Simulation summary

compound  space group  system  functional  remark  result
zirconium molybdenum nitride (ZrMoN2)  P-6, No. 174  -  TPSS  -  formation energy -1.06 eV/atom
Pd2AgCu3 intermetallic  P4/mmm, No. 123  -  PBEsol  without LO-TO splitting  highest zone-center phonon frequency 222 cm-1
thallium strontium fluoride (TlSrF3)  Pm-3m, No. 221  -  PBEsol  -  median energy of the optical transitions 7.801 eV
tantalum tungsten boride (Ta2WB6)  R-3m, No. 166  uniaxial strain ∥ [11-20]: +1%  r2SCAN  -  mean transverse strain -0.284 %
Hg3ZnSe4  Amm2  -  SOGGA11  -  bulk modulus 37 GPa
BaSrLa2CoTe2O12  R3, No. 146  -  r2SCAN  -  net magnetic moment 0.16 μB/atom
osmium(VIII) oxide (OsO4)  I-42m, No. 121  -  HSE06+D3  -  computed smallest direct gap 4.771 eV
ThBi  Pm-3m  -  r²SCAN+SOC  -  volume 30.5 Å³/atom